Computed values

[r²SCAN + spin-orbit coupling] TaNbVO6 (No. 163): μ_orb of Ta (spins ∥ [403]) = -0.008 μB, μ_orb of V (spins ∥ [403]) = -0.033 μB
[r²SCAN + spin-orbit coupling] Mg2MnGaN4 (No. 31): orbital magnetic moment of manganese with spins along the b axis = -0.017 μB, Mn orbital magnetic moment (spin quantization axis along a) = -0.016 μB
[r²SCAN + spin-orbit coupling] FeCo6Rh (Amm2): Fe orbital magnetic moment (spin quantization axis along a) = 0.059 μB, Rh orbital magnetic moment (spin quantization axis along a) = 0.058 μB, Fe orbital moment for magnetization along the c axis = 0.058 μB, Rh orbital moment for magnetization along the c axis = 0.058 μB
[r²SCAN + spin-orbit coupling] NiRhPdSn (No. 119): mL(Ni) with the spin axis along [1 0 −0.16] = 0.070 μB, mL(Rh) with the spin axis along [1 0 −0.16] = 0.013 μB, mL(Pd) with the spin axis along [1 0 −0.16] = 0.004 μB, μ_orb of Ni (spins ∥ [102]) = 0.070 μB, μ_orb of Rh (spins ∥ [102]) = 0.016 μB, μ_orb of Pd (spins ∥ [102]) = 0.006 μB
[r²SCAN + spin-orbit coupling] Mn7GeN2 (P4/mmm): Ge orbital moment for magnetization along the c axis = 0.003 μB, Ge orbital magnetic moment (spin quantization axis along a) = 0.001 μB
[r²SCAN + spin-orbit coupling] VFeIr2 (No. 123): V orbital moment for magnetization along the c axis = 0.015 μB, Ir orbital moment for magnetization along the c axis = 0.016 μB, V orbital magnetic moment (spin quantization axis along a) = -0.013 μB, Fe orbital magnetic moment (spin quantization axis along a) = 0.085 μB, Ir orbital magnetic moment (spin quantization axis along a) = 0.020 μB
[r²SCAN + spin-orbit coupling] ZnCrSnSe4 (Imma): Cr orbital moment for magnetization along the c axis = -0.006 μB, Cr orbital magnetic moment (spin quantization axis along a) = -0.003 μB
[r²SCAN + spin-orbit coupling] FeAu5 (No. 12): mL(Fe) with the spin axis along [1 0.09 −0.33] = 0.001 μB, mL(Fe) with the spin axis along [0.14 1 0.48] = 0.003 μB